We ran DFT-r2SCAN on Cs2KCo3Se6 [C2/m] and found that its maximum zone-centre phonon frequency ω_max of the modelled cell is 269.2 cm⁻¹ and its alloy formation enthalpy from the R-3m parent compounds KCoSe2 and CsCoSe2 is 10.64 meV/atom. We ran DFT-HSE06 on Fe4AsP3Te4 [P1] and found that its maximum zone-centre phonon frequency ω_max of the modelled cell is 432.0 cm⁻¹ and its alloy formation enthalpy from the P21/c parent compounds FePTe and FeAsTe is 6.255 meV/atom. When InTe (indium monotelluride) [Cm, no. 8] is calculated with rVV10, the maximum zone-centre phonon frequency ω_max of the modelled cell is 190.3 cm⁻¹. When defect stannite zinc gallium selenide is calculated with DFT-PBEsol, the maximum zone-centre phonon frequency ω_max of the modelled cell is 267.9 cm⁻¹. When ordered Sr0.75Ca0.25O [Pm-3m, no. 221] is calculated with r2SCAN+D4, the maximum zone-centre phonon frequency ω_max of the modelled cell is 350.2 cm⁻¹ and the alloy formation enthalpy from the Fm-3m parent compounds SrO and CaO is 38.22 meV/atom. When ordered Sn0.25Si0.25Ge0.5 [Pmn2_1, no. 31] is calculated with DFT-r2SCAN, the maximum zone-centre phonon frequency ω_max of the modelled cell is 386.3 cm⁻¹ and the alloy formation enthalpy from the Pmna parent compounds SnGe and SiGe is 36.27 meV/atom. We ran DFT-r2SCAN on ordered In0.75Al0.25As [Pmm2, no. 25] and found that its maximum zone-centre phonon frequency ω_max of the modelled cell is 344.1 cm⁻¹. When Ti3W2Al [P4/mmm] is calculated with EAM (force field) (remark: doubtful: it relaxed to a cell whose proportions differ from the given one's by over 8%), the maximum zone-centre phonon frequency ω_max of the modelled cell is 285.5 cm⁻¹. When InSbTe2Se [P2_1/m, no. 11] is calculated with r2SCAN+D3(BJ), the maximum zone-centre phonon frequency ω_max of the modelled cell is 215.9 cm⁻¹. When B2PN [Amm2, no. 38] is calculated with GFN1-xTB (tight binding) (remark: doubtful: it relaxed to a cell whose proportions differ from the given one's by over 8%), the maximum zone-centre phonon frequency ω_max of the modelled cell is 1185 cm⁻¹ and the alloy formation enthalpy from the Fmm2 parent compounds BN and BP is 349.1 meV/atom. When CsRbNiO2 [Cmcm] is calculated with DFT-r2SCAN, the maximum zone-centre phonon frequency ω_max of the modelled cell is 844.6 cm⁻¹, the maximum site-projected spin moment is 1.314 μB and the alloy formation enthalpy from the I4/mmm parent compounds Cs2NiO2 and Rb2NiO2 is 8.473 meV/atom. When ScBa2AsS3O3 [Fmm2, no. 42] is calculated with SevenNet-0 (machine-learned potential), the maximum zone-centre phonon frequency ω_max of the modelled cell is 675.7 cm⁻¹. We ran DFT-r2SCAN on wurtzite beryllium selenide and found that its maximum zone-centre phonon frequency ω_max of the modelled cell is 563.4 cm⁻¹. We ran DFT-r2SCAN on BiRhS [P2_13, no. 198] and found that its maximum zone-centre phonon frequency ω_max of the modelled cell is 312.0 cm⁻¹. We ran r2SCAN+D3(BJ) on InAlSeS [P3m1] and found that its maximum zone-centre phonon frequency ω_max of the modelled cell is 394.1 cm⁻¹. When ordered Sr0.5Ca1.5As [Immm, no. 71] is calculated with DFT-PBEsol, the maximum zone-centre phonon frequency ω_max of the modelled cell is 224.6 cm⁻¹ and the alloy formation enthalpy from the I4/mmm parent compounds Sr2As and Ca2As is 50.32 meV/atom. We ran PET-OMat-S (machine-learned potential) on AuTa [P4/mmm, no. 123] and found that its maximum zone-centre phonon frequency ω_max of the modelled cell is 151.8 cm⁻¹. We ran CHGNet 0.3.0 (machine-learned potential) on SnCo [Cmcm, no. 63] (remark: doubtful: it relaxed to a cell whose proportions differ from the given one's by over 8%) and found that its maximum zone-centre phonon frequency ω_max of the modelled cell is 163.5 cm⁻¹. When Y3Co2Pd [P4/mmm] is calculated with SevenNet-0 (machine-learned potential), the maximum zone-centre phonon frequency ω_max of the modelled cell is 184.0 cm⁻¹. When tetragonal perovskite SnTiO3 [P4mm] is calculated with DFT-PBEsol, the maximum zone-centre phonon frequency ω_max of the modelled cell is 838.0 cm⁻¹. When Al2Mn [P6/mmm, no. 191] is calculated with PET-OMat-S (machine-learned potential) (remark: not the ground state), the maximum zone-centre phonon frequency ω_max of the modelled cell is 438.7 cm⁻¹. We ran r2SCAN+D3(BJ) on HfBr4 (hafnium tetrabromide) [P2/c, no. 13] and found that its maximum zone-centre phonon frequency ω_max of the modelled cell is 252.3 cm⁻¹. We ran DFT-r2SCAN on InAl3Ga2N6 [Cm] and found that its maximum zone-centre phonon frequency ω_max of the modelled cell is 757.9 cm⁻¹ and its alloy formation enthalpy from the P31m parent compounds InGa5N6 and InAl5N6 is -7.966 meV/atom. When thoreaulite (Ta2SnO6) is calculated with DFT-r2SCAN, the maximum zone-centre phonon frequency ω_max of the modelled cell is 917.8 cm⁻¹.